Ga5Al3P5As3 in Pm, #6, substitutional S impurity at the P site (site 5 of 5), 1/10 substitution; r²SCAN+D4; substitution energy E_sub 0.2 eV
(010) BaAs3 surface in P21/c, #14, thickness t = 7.8 Å; MACE-MPA-0 (machine-learned potential); surface energy γ 0.4 J/m^2
YScIn2N4 in C2/m, #12, neutral Sc antisite on the In site (site 2 of 2), 32-site supercell, all Δμ = 0 relative to the elemental phases; optB88-vdW (remark: doubtful: it includes the strain energy of another functional's geometry); formation energy E_f -4.4 eV
RuCu3Al8 in Pm-3m, #221; BEEF-vdW; DOS within ~0.4 eV of E_F 0.424 states/eV per atom
(110) Hf2FePtSb2 surface in I-42d, #122, thickness t = 6.6 Å; r2SCAN (remark: doubtful); surface energy γ 1.6 J/m^2
La2Cu3CdSn4 in P-4m2, #115; PBEsol; calculated VBM–CBM gap 0.0 eV
(010) Nb2Co3Cu surface in Ama2, #40, thickness t = 12.3 Å; HSE06; calculated VBM–CBM gap 0.0 eV
MnZnFe4O8 in F-43m, #216, neutral Mn antisite on the Fe site, 28 atoms per supercell; PBEsol; average outward displacement of the defect's nearest neighbors 0.004 Å; displacement d_max of the most displaced host atom 0.033 Å
(110) B2 OsAl surface, thickness t = 8.5 Å; LDA; DOS within ~0.2 eV of E_F 0.880 states/eV per atom
ZrFe3B2 in P6/mmm; PBEsol; formation energy per atom -0.5 eV/atom
(100) W2B3 surface in Imm2, #44, thickness t = 4.5 Å; PBEsol; surface energy γ 3.9 J/m^2
ordered Cs0.5Rb0.5S in Imm2, #44, neutral missing Cs atom, 32-site supercell, all Δμ = 0 relative to the elemental phases; TM (remark: doubtful: it includes the strain energy of another functional's geometry); formation energy E_f 2.9 eV